{"compound": "CaLaIr4Be4", "space_group": "P4/mmm", "method": "r2SCAN+rVV10", "magnetic moment [μ_B/atom]": 0.00}
{"compound": "spinel Sc2CdS4", "method": "HSE06 hybrid DFT", "V/N [Å3/atom]": 22.3}
{"compound": "Al5PdMg3", "space_group": "P-62m", "method": "r2SCAN meta-GGA", "hyperbolic window width ΔE [eV]": 0.00, "chroma √(a*² + b*²)": 1, "lightness index L*": 89, "a*": 0.00, "CIELAB b*": -1, "minimum plasma energy over polarizations [eV]": 4.17}
{"compound": "Ir3LaSi2", "space_group": "P6/mmm", "method": "r2SCAN, from the Fermi surface", "average Drude plasma frequency [eV]": 5.43}